First-principles data

Compound	Space group	System	Theory	Heat of solution of Si on C's site [eV]	Heat of solution of Si on C's site at saturation [eV]	Change of volume by one atom of Si on C's site [Å³]
V$_2$Zr$_2$C$_3$	No. 12	silicon dissolved at low concentration	r2SCAN	1.77	3.20	10.2